Simulation summary

low-cristobalite SiO2(101) (single-silanol coverage: 4.9 nm⁻²), gain peak (mostly the O-H stretch of hydrogen-bonded OH bonded to Si) in the infrared difference spectrum (after less before, reacting groups only, field normal to the surface, 20 cm-1 line width) of the step O-HfCl3* + MeOH → O-HfCl2(OMe)* + HCl (earlier: HfCl4 binds at O-H and loses Cl as HCl), 1.6 nm² cell by r2SCAN+rVV10 (remark: not checked against measurements; the product may have lower forms) -> infrared intensity gained (per cell, as that of one line of the same height) 160 km/mol
Rh(111) with no preadsorbed species, gain peak (mostly the C-O stretch of CO bonded to three Rh) in the infrared difference spectrum (after less before, reacting groups only, field normal to the surface, 20 cm-1 line width) of the step CoCp(CO)2 → Co(C5H5)(CO)* + CO*, 1.0 nm² cell by r2SCAN+rVV10 (remark: not checked against measurements; the product may have lower forms) -> infrared intensity gained (per cell, as that of one line of the same height) 57 km/mol
β-Si3N4(0001) with NH2 and NH coverages of 6.0 and 6.0 nm⁻², gain peak (mostly the N-H stretch of hydrogen-bonded NH2 bonded to Hf and Si) in the infrared difference spectrum (after less before, reacting groups only, field normal to the surface, 20 cm-1 line width) of the step N-HfCl2(NH2)* + NH3 → N-HfCl(NH2)2* + HCl (earlier: HfCl4 binds at N-H and loses Cl as HCl, then NH3 replaces the grafted group's Cl with NH2, releasing HCl), 1.5 nm² cell by r2SCAN+rVV10 (remark: not checked against measurements; the product may have lower forms) -> infrared intensity gained (per cell, as that of one line of the same height) 13 km/mol
bare buckled-dimer Ge(100)-p(2×2) surface, gain peak (mostly the antisymmetric deformation of CH3 bonded to N) in the infrared difference spectrum (after less before, reacting groups only, field normal to the surface, 20 cm-1 line width) of the step Hf(NEtMe)4 → Hf(NEtMe)3* + NEtMe*, 1.3 nm² cell by r2SCAN+rVV10 (remark: not checked against measurements; the product may have lower forms) -> infrared intensity gained (per cell, as that of one line of the same height) 12 km/mol
bare (100) surface of MgO, gain peak (mostly the symmetric C-H stretch of CH3 bonded to Si) in the infrared difference spectrum (after less before, reacting groups only, field normal to the surface, 20 cm-1 line width) of the step SiMe3(NMe2) → SiMe3* + NMe2*, 1.4 nm² cell by r2SCAN+rVV10 (remark: not checked against measurements; the product may have lower forms) -> infrared intensity gained (per cell, as that of one line of the same height) 1.6 km/mol